formula & system & theory & remark & Bader charge on the attacked Si atom [e] & atoms-in-molecules (AIM) net charge of the leaving oxygen [e] & Bader effective charge of the F atom originating from the molecule [e] & Bader effective charge of the H atom that undergoes transfer [e] \\
\hline
vitreous Si$_{4}$O$_{5}$N$_{2}$ & reaction Si-O + HF → Si-F + H-O of one molecule with one Si-O bond, at one 1.65 Å bond picked for a low product, with the attacked Si bonded to 2 O and 2 N, and the leaving O to 2 Si at an angle of 91° to the bond, with the molecule beside it, before it reacts & r²SCAN+rVV10 & a learned potential made the glass & 3.12 & -1.61 & -0.81 & 0.74 \\